transition-state theory on r2SCAN+rVV10 gives the reaction [C4H9O3P]H* + Hf(NMe2)4 → [C4H9O3P]Hf(NMe2)3* + HNMe2 (Hf(NMe2)4 = tetrakis(dimethylamido)hafnium) at a full inhibitor layer of butylphosphonic acid (bound by BuPO3H2 + H* → PC4H10O3* + H2; 5.1 per nm²), less one molecule per cell, on Si(100)-(2×1), with one H on each dimer atom (1.18 nm² cell, gas at 10 Pa) (remark: not checked against measurements; with estimated vibrations) a log10 of the site-normalised net rate (s⁻¹) at 150 °C, parallel reactions not considered of -13.2, a log10 of the site-normalised net rate (s⁻¹) at 250 °C, parallel reactions not considered of -11.9 and a log10 of the site-normalised net rate (s⁻¹) at 350 °C, parallel reactions not considered of -10.9.